DFT results

crystal & space group & system & functional & remark & relative formation energy of Ir (most stable site = 0) under extreme Cu-rich conditions, at which a native defect forms at no energy cost [eV] & relative formation energy of Ir (most stable site = 0) under extreme Al-rich conditions, at which a native defect forms at no energy cost [eV] & ΔEf relative to the most stable Ir site (midpoint chemical potentials) [eV] \\
\hline
copper dialuminide & #140 & Ir substitutional on Cu (Ir_Cu) & DFT-PBEsol & not checked against measurements & 0.00 & 0.00 & 0.00 \\